1. Sr$_{6}$SnO$_{8}$ [No. 225]: r²SCANh calculated smallest direct gap 3.785 eV
2. MgZn$_{2}$SeTe$_{2}$ [No. 156], +1.2% uniaxial deformation along [0001]: HSE06 calculated smallest direct gap 1.502 eV
3. germanium tetrabromide (GeBr$_{4}$) [No. 121], with the lattice vectors of SiBr$_{4}$: HSE06+D3 calculated smallest direct gap 4.517 eV
4. half-Heusler TiIrAs [F-43m], +1% biaxial strain in the (001) plane: HSE06 calculated smallest direct gap 1.437 eV